Computed values

* La2Lu2SiGeO (I4mm, tetragonal), 1/1 superlattice: HSE12s DOS near EF (about ±0.4 eV) 0.621 states/eV per atom
* CuPtAl3 (P2/m), 1 + 1 superlattice: rev-vdW-DF2 DOS near EF (about ±0.4 eV) 0.208 states/eV per atom
* HfZrNi2Au2Si4 (P-4m2, tetragonal), 1/1 superlattice: r2SCAN-L DOS near EF (about ±0.4 eV) 0.365 states/eV per atom
* MoWIr2Co4 (Amm2, orthorhombic), 1/1 superlattice: PBEsol DOS near EF (about ±0.4 eV) 0.832 states/eV per atom, spin polarization P close to the Fermi level 0.92 %, highest spin moment of any atom 0.480 Bohr magnetons
* Sc4As2BiSb (R-3m, rhombohedral), 1/1 superlattice: HSE06 DOS near EF (about ±0.4 eV) 0.148 states/eV per atom
* Al2SbAs (P-6m2), 1 + 1 superlattice: HSE06 DOS near EF (about ±0.4 eV) 0.288 states/eV per atom
* AuAl (P2_1/m, monoclinic): HSE06 DOS near EF (about ±0.4 eV) 0.187 states/eV per atom
* HfFeAg4 (F-43m): MGGAC DOS near EF (about ±0.4 eV) 0.867 states/eV per atom, spin polarization P close to the Fermi level -45.87 %, highest spin moment of any atom 3.122 Bohr magnetons
* ordered Ru2Si0.5Ge0.5 (P2_1/c, monoclinic), 2/2 superlattice: PBEsol DOS near EF (about ±0.4 eV) 0.820 states/eV per atom, Voigt–Reuss–Hill shear modulus 108.1 GPa, Hill-averaged Young's modulus 286.6 GPa, Poisson's ratio (Hill) 0.325, vL (polycrystal) 6.280 km s⁻¹, aggregate shear-wave velocity VS 3.199 km s⁻¹
* Ba2PtCuBi2 (P-6m2, hexagonal): MGGAC DOS near EF (about ±0.4 eV) 0.376 states/eV per atom
* BaRh3Pb2 (P6/mmm, hexagonal): BLYP DOS near EF (about ±0.4 eV) 0.486 states/eV per atom
* Ag2AsPSe2 (P2_1/m, monoclinic), 1/1 superlattice: LAK (remark: doubtful: the average over energy may be far from the value at the Fermi level itself, and can even change the other way) DOS near EF (about ±0.4 eV) 0.144 states/eV per atom
* TaMoRhCu5 (Amm2, orthorhombic), 1/1 superlattice: r2SCAN+SOC DOS near EF (about ±0.4 eV) 0.720 states/eV per atom
* NbWC2 (Pmm2), 1 + 1 superlattice: r2SCAN DOS near EF (about ±0.4 eV) 0.558 states/eV per atom
* Cu2GeS3 (Imm2, orthorhombic): SCAN DOS near EF (about ±0.4 eV) 0.116 states/eV per atom
* NiIn2 (I4/mcm): AM05 DOS near EF (about ±0.4 eV) 0.479 states/eV per atom